{"formula": "CaSnO3", "sg": "Pnma", "case": "temperature: 300, mass of: Sn, mass: 91.2", "xc": "Boltzmann equation in r2SCAN, with Sn's mass set to 91.2", "Tr(κph)/3 at T = 300 K from the phonon Boltzmann equation at the r2SCAN level, with one atomic species assigned a different mass [W m⁻¹ K⁻¹]": 7.09, "lattice thermal conductivity along the most conductive direction at 300 K (BTE, r2SCAN, atomic mass of one element changed) [W m⁻¹ K⁻¹]": 7.29, "lattice thermal conductivity along the least conductive direction at 300 K (BTE, r2SCAN, one element's atomic mass modified) [W m⁻¹ K⁻¹]": 6.74, "κ_lat anisotropy ratio (max/min) at 300 K from the r2SCAN phonon BTE with mass substitution on a single element": 1.08, "direction-averaged κL at 300 K without isotope scattering (r2SCAN phonon BTE, modified atomic mass for one element) [W m⁻¹ K⁻¹]": 7.15, "mean relative phonon linewidth at 300 K (BTE, r2SCAN, one element's mass changed) [%]": 1.88}